V_O–H complex near the m-HfO₂(001)/a-SiO₂ interface, in the amorphous SiO₂, 0.6 Å away from interface 1 by HISS (remark: one site in one model; shallow levels aren't counted; the passivant doesn't stay bonded at the defect; a nearby site is lower; a lower state of another sort isn't counted; includes a wider rearrangement of the stack; its rebonding leaves an atom further out short of a bond) -> stable charge with the Fermi level at the VBM of monoclinic HfO2 3 e, stable charge with the Fermi level at the CBM of monoclinic HfO2 -1 e